Calculated properties

rhombohedral Al10Gd12Mg3O48Si6 (R-3) was studied in DFT (r2SCAN), where its modulus of rigidity equals 90 GPa and its Young's modulus equals 228 GPa. Within DFT (r2SCAN), monoclinic Al4B2MgO10 (P2_1/c) is found to have a modulus of rigidity of 154 GPa and a Young's modulus of 377 GPa. triclinic Cd4Cu15Mg6O30Sb5 (P-1) was studied in r2SCAN+rVV10, where its modulus of rigidity equals 43 GPa and its Young's modulus equals 113 GPa. tetragonal B8Ir8K5 (I4/mmm) was studied in r2SCAN+rVV10, where its modulus of rigidity equals 29 GPa and its Young's modulus equals 74 GPa. Within r2SCAN+rVV10, monoclinic BiO4Sc (P2/c) is found to have a modulus of rigidity of 68 GPa and a Young's modulus of 179 GPa. Within DFT (r2SCAN), rhombohedral CsSc2Te4Y (R-3m) is found to have a modulus of rigidity of 24 GPa and a Young's modulus of 59 GPa. orthorhombic MnPTi (Pnma) was studied in DFT (r2SCAN), where its modulus of rigidity equals 123 GPa and its Young's modulus equals 295 GPa. Within DFT (r2SCAN), tetragonal Ge2LiPSZr2 (P4/nmm) is found to have a modulus of rigidity of 84 GPa and a Young's modulus of 201 GPa.